First-principles data

We ran PBE0-D3(BJ) on the gas-phase reaction Be(OtBu)2 → Be(OtBu) + OtBu and found that its r(Be-O), leaving ligand, reactant geometry is 1.416 Å, its sum of Wiberg-Mayer bond orders to the leaving ligand is 0.44, its compliance-based force constant of the bond that breaks is 404 N/m, its net Bader charge on the leaving group in the reactant is -0.86 e and its unrelaxed electronic dissociation energy is 514 kJ/mol.